Simulation summary

Task: estimate the ωB97M-V//ωB97X-D3(BJ) result for gaseous Hf(OMe)4(PMe3) (name: tetramethoxo(trimethylphosphine)hafnium).
Answer: P 3p share of the orbital emptied by vertical ionization 36 %, O 2p share of the orbital emptied by vertical ionization 30 %, H 1s share of the orbital emptied by vertical ionization 10 %, C 2p share of the orbital emptied by vertical ionization 9 %, P 3s share of the orbital emptied by vertical ionization 7 % and root-mean-square radius of the orbital emptied by vertical ionization 2.4 Å

Q: What does ωB97M-V//ωB97X-D3(BJ) give for gaseous P(SiMe3)Cl2 (name: dichloro(trimethylsilyl)phosphine)?
A: The P 3p share of the orbital emptied by vertical ionization is 48 %, the Cl 3p share of the orbital emptied by vertical ionization is 28 %, the Si 3p share of the orbital emptied by vertical ionization is 8 %, the C 2p share of the orbital emptied by vertical ionization is 6 %, the P 3s share of the orbital emptied by vertical ionization is 5 % and the root-mean-square radius of the orbital emptied by vertical ionization is 2.0 Å.